a mean-field microkinetic model on rev-vdW-DF2 (worse than guessing on published processes) gives Mo growth on Mo(110) by thermal ALD, half-cycle A: MoO2Br2, half-cycle B: HCHO (doses: 10 Pa for 2 s then 100 Pa for 10 s, with 5 s purges) (remark: this model missed its lab check; saturation is unsure, as dense layers rebuild the surface; no growth of Mo, with solid MoO2 favoured; that may be false, as this functional puts deposition too far uphill) a net growth per cycle (GPC) of Mo at 300 °C of 0.00 atoms/nm² and a net growth per cycle (GPC) of Mo at 400 °C of 0.00 atoms/nm².